Calculated properties

* the reaction HCHO* → CH2* + O* on Ir(111) precovered with 1.9 (EtCp) per nm², 1.61 nm² cell: harmonic transition-state theory on optB88-vdW//rev-vdW-DF2 (remark: the same calculation in rev-vdW-DF2 missed its lab check on clean surfaces' barriers; an adsorbed state may be short-lived) log10 of the backward rate constant in s⁻¹ (300 °C, per site at unit coverages) 3.2
* beryllium-doped 4H-SiC (P6_3mc) with [Be_C] = 7.6×10²⁰ cm⁻³ (1.56% of that sublattice), ordered array of neutral impurities on quasi-cubic (k) sites, 4 nearest-neighbor Si, pure host's r2SCAN lattice, local symmetry 3m, spin-orbit coupling neglected: HSE06 on r2SCAN geometries (remark: not checked against measurements; another form is close in energy, and other methods may prefer it) shift on doping of the lowest level into which the conduction band edge splits (minority spin) 0.014 eV, spectral weight of the lowest level into which the conduction band edge splits (minority spin) 59 %, shift on doping of the second-lowest level into which the conduction band edge splits (minority spin) 0.185 eV, spectral weight of the second-lowest level into which the conduction band edge splits (minority spin) 33 %
* borosilicate glass with four B to 15 Si (modelled as Si30B8O72), reaction Si-O + NH3 → Si-NH2 + H-O of one molecule with one Si-O bond, at one 1.61 Å bond picked as typical, with the attacked Si bonded to 4 O, and the leaving O to 2 Si at an angle of 153° to the bond: PBE0-D3(BJ) on r2SCAN+rVV10 geometries (remark: not checked against measurements; the glass is a bond-switching model; other bonds change too) energy of the molecule beside the bond before it reacts (relative to the free gas and the empty glass) -0.68 eV
* hydroxylated HfO2(-111) of the monoclinic phase, with 2.3 terminal and 2.3 bridging OH groups per nm², reaction O-H* + ZnCl2 → O-ZnCl* + HCl (first ligand exchange), 1.31 nm² supercell: r2SCAN+rVV10 (remark: this method missed its lab check on barriers; the path ends above the lowest product, and the step's own rise may be far lower) overall barrier (largest rise from any state to a later one, desorption included) 2.94 eV
* TaB2 [P6/mmm], germanium atom occupying a boron lattice site: r²SCAN (remark: not checked against measurements; the ideal crystal is unstable in this method) solution energy (against bulk Ge and bulk B) 5.30 eV
* a-InGaZnO (In:Ga:Zn = 1:1:2), Zn atom (bonded to 4 O; 3.64 Å from the defect) at an O vacancy holding one H (charge +1; as H on metal; the missing O was bonded to 2 Ga and 1 Zn; nearest metals Ga at 1.8 Å, Zn at 2.2 Å, Ga at 2.9 Å, Zn at 3.1 Å and Zn at 3.2 Å): r²SCAN (remark: not checked against measurements; a learned potential made the glass; includes a lasting rearrangement of the glass; without the cell's charged background, about 0.2 eV higher per unit of positive charge; with the core hole its sign may differ) initial-state Zn 1s binding-energy shift (relative to its element's mean in the defect-free film) 0.10 eV, initial-state Zn 1s binding-energy shift (relative to the same atom without the defect) 0.30 eV
* diamond-cubic Ge, pair made of a substitutional carbon dopant and a substitutional nitrogen dopant, at the measured lattice, charge -3, C1 symmetry, local vibrational mode: the 2nd highest of 5, an asymmetric Ge-C-Ge stretch: r²SCAN isotope shift of the harmonic wavenumber (¹⁵N in place of ¹⁴N at the defect's N) -1.3 cm-1, isotope shift of the harmonic wavenumber (¹³C in place of ¹²C at the defect's C) -20.5 cm-1
* near-surface H migration away from the bulk at stepped Rh(211), 7 H adatoms per cell (9.9 nm⁻²), the most weakly bound one resurfacing from its preferred site at most 2.15 Å deep to its preferred surface site while the rest remain adsorbed: BEEF-vdW on rescaled rev-vdW-DF2 geometries (remark: not checked against measurements; the saddle leads to a state with another adatom moved) overall barrier (without zero-point energy) 0.16 eV
* CH3C(CH3)NCHCH(a) → CH3C(CH3)N(a) + C2H2(a) at the Al-terminated Ni2Al3(10-11) surface: RPBE//rev-vdW-DF2 activation barrier from the adsorbed reactant 0.66 eV
* hexagonal La2O3 [P-3m1], Sr on La's site next to a vacancy of O, charge 0, spin 1/2, on the O site with 6 La at a mean 2.73 Å, about Cs symmetry, nucleus: La with 7 O at 2.35 to 2.73 Å, 5.52 Å from the atom with the most spin: DD-PBE0 on HSE06 geometries (remark: the isotropic part lacks core polarization) isotropic ¹³⁹La hyperfine coupling a 10.1 MHz, axial ¹³⁹La hyperfine coupling b (A∥ = a + 2b) 0.16 MHz
* ALD surface step Co(CH3N(CH3)CH2CHN(CH3)CH3)Cl2* → CoCl2* + CH3N(CH3)CH2CHN(CH3)CH3* on the Co/Si-terminated CoSi2(110) slab: rev-vdW-DF2 (remark: this method puts whole depositions too far uphill) reaction energy (each species adsorbed separately) -0.81 eV
* rutile SnO2 [P42/mnm], As on O's site, charge +3, As relaxed off the site, like an interstitial beside a vacancy, no free-carrier scattering, averaged over directions: PBEsol (partly with r2SCAN force constants) + T-matrix and Boltzmann transport (remark: the same calculation in r2SCAN missed its lab check on dopants that give free carriers; the defect's scattering is probably a little low) lattice thermal conductivity at 300 K (1e17 defects/cm³) 38.3 W/(m K), lattice thermal conductivity at 300 K (1e18 defects/cm³) 37.6 W/(m K), lattice thermal conductivity at 300 K (1e19 defects/cm³) 32.5 W/(m K), lattice thermal conductivity at 300 K (1e20 defects/cm³) 17.4 W/(m K), lattice thermal conductivity at 300 K (1e21 defects/cm³) 6.10 W/(m K)